Computed values

| Crystal | Symmetry | System | Method | Remark | Result |
|---|---|---|---|---|---|
| Si(100)-(2×1), with one NH2 and one H on each dimer, and every NH2 on the same side of the row | - | reaction N-H* + SiMe3(NMe2) → N-SiMe3* + HNMe2 (first ligand exchange), 1.18 nm² cell | ωB97M-V//r²SCAN+rVV10 | r2SCAN+rVV10 missed its lab check on barriers | activation barrier (from the adsorbed state) 1.28 eV; transition-state energy (relative to the separated reactants) 0.74 eV; reverse barrier (from the adsorbed products) 1.57 eV; overall barrier (largest rise from any state to a later one, desorption included) 1.28 eV |
| clean (100) facet of TiN | - | ordered monolayer of the phosphonic acid C18H39O3P (R-PO(OH)2 → RPO3* + H2, R = octadecyl) | r²SCAN+rVV10 on rev-vdW-DF2 geometries | not checked against measurements; a small difference, which magnifies errors | reaction energy per added molecule (on going from 3.20 to 3.74 per nm², negative if favourable) -2.6 eV |
| gas-phase dissociative electron attachment e⁻ + MoO2Cl(NMe2) → MoOCl(NMe2)⁻ + O | - | - | B2GP-PLYP-D3(BJ)//ωB97X-D3(BJ) | not checked against measurements | thermochemical threshold energy at 0 K 5.57 eV |
| gas-phase dissociative electron attachment e⁻ + AlCpH → AlCp + H⁻ | - | - | r²SCAN-D4//ωB97X-D3(BJ) | not checked against measurements | thermochemical threshold energy at 0 K 0.71 eV |
| hexagonal GaN | - | W at an interstitial site (Wᵢ), charge +3, spin 1/2, about Cs symmetry, nucleus: N with 3 Ga at 1.96 to 1.98 Å and 1 W at 1.98 Å, 1.98 Å from the atom with the most spin, mean of 2 alike | PBEsol on HSE06 geometries | - | isotropic ¹⁴N hyperfine coupling a -2.07 MHz; axial ¹⁴N hyperfine coupling b (A∥ = a + 2b) 2.99 MHz; quadrupole coupling eQVzz/h of ¹⁴N 0.92 MHz; net spin on the atom (in its Voronoi cell) 0.062 electrons |
| gas-phase reaction SeI2 + H2O → SeI(OH) + HI | - | - | transition-state theory on PBE0-D3(BJ) | not checked against measurements; the barrier from the reactants' complex may be much higher | log10 of the rate per molecule in s⁻¹ under 100 Pa of the co-reactant (200 °C) -10.4; log10 of the rate per molecule in s⁻¹ under 100 Pa of the co-reactant (300 °C) -8.2; log10 of the rate per molecule in s⁻¹ under 100 Pa of the co-reactant (400 °C) -6.6 |
| wurtzite GaN with B on 16.7% of the cation sites | - | (0001) film at 0% biaxial strain, one quasi-random Ga40B8N48 cell, single domain | DFT (LDA) | not checked against measurements | piezoelectric constant e31 -0.28 C/m²; piezoelectric constant e15 -0.26 C/m²; piezoelectric constant e31,f of a clamped film 0.17 C/m² |
| polar orthorhombic (Pca21) HfO₂ with Ca on 6.25% of the cation sites and compensating vacancies on 3.12% of the O sites | - | (111) thin film under 0% epitaxial strain, equal biaxial, one Hf₃₀Ca₂O₆₂ SQS supercell, single-domain, Cartesian 1 along the longest lattice vector of the polar cell, 3 along +P with fluorite as the zero of polarization | DFT-r2SCAN | not checked against measurements | piezoelectric constant e33 -1.02 C/m²; piezoelectric constant e31 -1.36 C/m²; piezoelectric constant e32 -1.39 C/m²; piezoelectric constant e15 -0.24 C/m²; piezoelectric constant e24 0.51 C/m² |
| wurtzite ZnO | P63mc | Sb on Zn's site | DFT-HSE06 | a charge may not be stable; the host's gap may be too narrow | transition level above valence band (+3/+2) 1.20 eV; transition level below conduction band (+3/+2) 1.34 eV; transition level above valence band (+2/+1) 1.37 eV; transition level below conduction band (+2/+1) 1.18 eV |
| Ru₂Si | Pnma | - | DFT-r2SCAN | not checked against measurements | product ρλ of resistivity and mean free path (constant mean free path, along a) 15.7 ×10⁻¹⁶ Ω m²; product ρλ of resistivity and mean free path (constant mean free path, along b) 9.18 ×10⁻¹⁶ Ω m²; product ρλ of resistivity and mean free path (constant mean free path, along c) 14.4 ×10⁻¹⁶ Ω m²; product ρλ of resistivity and mean free path (constant mean free path, averaged over directions) 12.4 ×10⁻¹⁶ Ω m² |
| anatase-phase TiO₂ in which silicon replaces 3 of the titanium atoms in 8 formula units | - | single SQS, zero stress, space group P2 | r²SCAN+rVV10 | not checked against measurements | mean bond length of Si 1.795 Å; effective coordination number of Si 6; mean bond length of Ti 1.934 Å; effective coordination number of Ti 5.9 |
| NiSi2 | Fm-3m | O migration by the interstitial mechanism, path: the lowest for long-range travel | DFT-PBEsol | not checked against measurements | migration barrier at a hydrostatic volume change of -1.5% 0.695 eV; migration barrier at a hydrostatic volume change of +1.5% 0.775 eV; migration barrier at -2% biaxial strain in the (001) plane in the most favourable orientation 0.729 eV; migration barrier at +2% biaxial strain in the (001) plane in the most favourable orientation 0.811 eV; migration barrier at -1% strain under uniaxial stress along [100] in the most favourable orientation 0.746 eV; migration barrier at +1% strain under uniaxial stress along [100] in the most favourable orientation 0.750 eV |
| PtSi | Pnma | free-standing 0.62 nm diameter [001] nanowire, 12 atoms per repeat, as Pt6Si6 | RPBE on rescaled r²SCAN geometries | this method missed its lab check on elements' work functions; partly reconstructed from the ideal cut; counted from a Fermi level inside its gap | work function 4.65 eV |
| In-Ga-Zn oxide (amorphous, 3:1:2 metal atomic ratio) | - | In atom (bonded to 6 O; to 5 O without the defect; 3.85 Å from the defect) at an O vacancy holding one H (charge -1; as H on metal; the missing O was bonded to 2 In and 2 Zn; nearest metals In at 1.3 Å, In at 1.7 Å, In at 2.8 Å, Zn at 3.8 Å and Ga at 3.8 Å) | DFT-r2SCAN | not checked against measurements; a learned potential made the glass; metals trap two of the electrons, and in HSE06 such forms are almost never as stable as charge +1; without the cell's charged background, about 0.2 eV higher per unit of positive charge; with the core hole its sign may differ | initial-state In 1s binding-energy shift (relative to its element's mean in the defect-free film) -0.11 eV; initial-state In 1s binding-energy shift (relative to the same atom without the defect) 0.04 eV |
| pseudomorphic Re film on Zr(0001) | - | - | rev-vdW-DF2 | the same calculation in r2SCAN+rVV10 missed its lab check on wetting | energy per atom to add monolayer 1 from the unstrained bulk metal (negative if it wets) 1.32 eV; energy per atom to add monolayer 2 from the unstrained bulk metal 0.72 eV; energy per atom to add monolayer 3 from the unstrained bulk metal 0.83 eV; change in surface energy from the first monolayer, against the bulk metal 2.37 J/m²; binding energy per atom of the first monolayer against free atoms (positive if bound) 6.76 eV; energy per atom to bury the first monolayer under the substrate's top layer -0.95 eV |
| HF-facilitated reaction of water with Si(OH)₃-Cl that breaks the Si–Cl bond in aqueous solution | - | 3 added explicit waters, c(etchant) = 1 mol/L, associative path instead of the lowest path located | r²SCAN-D4/SMD//B3LYP-D4 | this method missed its lab check | Gibbs energy barrier at 25 °C (largest rise from the reactants or any minimum reached first) 43.9 kJ/mol |
| a free-standing (111) film of 2 cation layers cut from polar orthorhombic (Pca21) Hf0.5Zr0.5O2 | - | polar axis c, Hf and Zr in alternate planes, with 4 × (O replaced by 2 F) on each face per 45 Å² cell | LDA on r²SCAN+rVV10 geometries | not checked against measurements | energy of the crystal that it was cut from relative to the bulk monoclinic (P21/c) phase 43.3 meV per cation |
| In-Ga-Zn oxide (amorphous, 3:2:1 metal atomic ratio) | - | In atom (bonded to 5 O; 3.81 Å from the defect) at interstitial H (charge +1; as a hydroxyl; nearest metals Zn at 2.4 Å, Ga at 2.5 Å, In at 2.6 Å, In at 2.9 Å and Ga at 3.0 Å) | HSE06 on r²SCAN geometries | such values missed their lab check, which had only other elements; a learned potential made the glass | quadrupole coupling C_Q of ¹¹⁵In -188 MHz |
| the aqueous cleavage of the Si-N bond of Si(NH2)3-NHSiF3 (a cluster model of silicon nitride) by acid hydrolysis with H3O⁺ | - | 3 further explicit waters, etchant at 1 mol/L, associative path | ωB97M-V/C-PCM//B3LYP-D4 | this method missed its lab check; the change with temperature is unreliable; probably overstates the barrier, as another protonated group would leave first; ωB97M-V's Si-N barriers are far below those from measured etch rates | log10 of the Eyring rate per bond in s⁻¹ (80 °C, 1 mol/L of etchant) -3.3; log10 of the Eyring rate per bond in s⁻¹ (160 °C, 1 mol/L of etchant) -0.5 |
| amorphous HfO₂ surface with an OH density of 6.7 nm⁻² | - | HfCl4 adsorbed on a full inhibitor layer of iodoethane (bound by EtI → C2H5* + I*; 1.7 per nm²), less one molecule per cell,, 1.19 nm² periodic slab, gas held at 10 Pa | transition-state theory on r²SCAN+rVV10 | not checked against measurements; one patch of a glass that a learned potential made; with estimated vibrations | log10 of the equilibrium fractional coverage by the intact molecule, ignoring reactions (250 °C) 0.0 |
| interstitial H in amorphous In-Ga-Zn-O with an In:Ga:Zn atomic ratio of 3:1:1 | - | charge -1, H bonded to an O whose In neighbours lie at 2.22, 2.22, 2.35 Å, next O at 2.1 Å from the H | DFT-r2SCAN | a learned potential made the glass; this method's wavenumbers just missed their lab check | harmonic O-H stretch wavenumber 3618 cm-1; O-H bond length 0.973 Å; Bader charge of H 0.59 e |
| barium-doped HfO₂, monoclinic P21/c polymorph, 3.12% cation-site substitution, 1.56% of O sites vacant as compensation | - | ε_xx = ε_yy = -2% referred to the polar phase's (111) plane, this phase's own lowest-energy orientation, one SQS realization, Hf₃₁BaO₆₃ | DFT-PBEsol | not checked against measurements; the monoclinic phase is strongly distorted | energy relative to the polar Pca21 film 12.4 meV per formula unit |
| NiF₂ (110) | - | reaction Ni* + 2 F* + 2 HCl(g) → Ni vacancy + NiCl2(g) + 2 HF(g) at a top Ni atom (originally bonded to 5 F), lateral cell area of 1.20 nm² | r²SCAN+rVV10 | this method missed its lab check on which materials etch | overall reaction energy per atom removed 4.49 eV |
| CoSi | P2₁3 | native Co interstitial (Coᵢ) | DFT-PBEsol | not checked against measurements | effective formation energy (stoichiometric crystal at 300 °C) 4.53 eV |